Computed values

Compound, System, Method, Remark, Result
Si-I, "substitutional As dopant adjacent to a substitutional Pt dopant (AsSi–PtSi), charge 0, spin 1/2, about Cs symmetry, nucleus: Si with 1 Pt at 2.33 Å and 3 Si at 2.33 to 2.40 Å, 2.33 Å from the atom with the most spin, mean of 2 alike", PBEsol on HSE06 geometries, -, net spin on the atom (in its Voronoi cell) 0.116 electrons
non-crystalline In–Ga–Zn oxide with [In]:[Ga]:[Zn] = 3:2:1, "O atom (bonded to 2 In and 1 Ga; to 3 In and 1 Ga without the defect; 2.27 Å from the defect) at an O vacancy (charge +2; the missing O was bonded to 2 In and 2 Ga; nearest metals In at 2.2 Å, Ga at 2.2 Å, Ga at 2.3 Å, In at 2.4 Å and In at 3.0 Å)", LAK on r2SCAN geometries, such values missed their lab check; a learned potential made the glass; includes a lasting rearrangement of the glass, quadrupole coupling C_Q of ¹⁷O 3.58 MHz
a-GaZnO (Ga:Zn = 1:5), "Zn atom (neighbours O at 1.89, 1.97 and 2.01 Å; nearest metal Zn at 2.58 Å; 2.1 Å from the defect) at an O vacancy (charge +1; the missing O was bonded to 4 Zn; nearest metals Zn at 1.6 Å, Zn at 2.1 Å, Zn at 2.7 Å, Zn at 2.7 Å and Ga at 3.2 Å)", LAK on r2SCAN geometries, not checked against measurements; a learned potential made the glass; the isotropic part lacks core polarization; this form is never the stable one in HSE06, isotropic ⁶⁷Zn hyperfine coupling 252 MHz; principal ⁶⁷Zn hyperfine value (smallest in size) 239 MHz; principal ⁶⁷Zn hyperfine value (middle in size) 240 MHz; principal ⁶⁷Zn hyperfine value (largest in size) 276 MHz
(0001) LaF3, "reaction La(hfac)* + F* + Hhfac(g) → La(hfac)2* + HF(g) at a top La atom (originally bonded to 9 F), 1.33 nm² supercell", rev-vdW-DF2//r2SCAN+rVV10, not checked against measurements; a state may be metastable, reaction energy of the ligand's uptake 0.04 eV
wurtzite Al0.67Sc0.33N in which Zn replaces 4.17% of the cations and O replaces 4.17% of the anions, "relaxed lattice parameters and positions (zero stress), one Al30Sc16Zn2N46O2 SQS, no configurational averaging", LDA, -, longitudinal sound speed along c at open circuit 8.32 km/s
gas-phase dissociative electron attachment e⁻ + BiMe → Bi⁻ + CH3, -, CCSD(T)//ωB97X-D3(BJ), not checked against measurements, thermochemical threshold energy at 0 K 0.62 eV
Mo(PF)* on Mo(110), -, RPBE//rev-vdW-DF2, "the same calculation in rev-vdW-DF2 missed its lab check; some starts fell apart, so it may be short-lived", "formation energy (against Mo(s), HF(g), PH3(g) and H2(g)) -1.12 eV"
non-crystalline In–Ga–Zn oxide with [In]:[Ga]:[Zn] = 2:1:1, "Ga atom (neighbours O at 1.85, 1.89, 1.92, 1.95 and 2.28 Å; nearest metal Zn at 3.05 Å), melt-quench model no. 4, without defects", r²SCAN, not checked against measurements; a learned potential made the glass, initial-state Ga 1s binding-energy shift (relative to its element's mean in the defect-free film) 0.23 eV